DFT results

| Crystal | Space group | Case | Theory | Electronic DOS in a window of about ±0.4 eV centered on the Fermi energy [states/eV per atom] |
|---|---|---|---|---|
| MgZr2In | I4/mmm, #139 | neutral hydrogen interstitial, 32-atom cell | r²SCAN | 0.794 |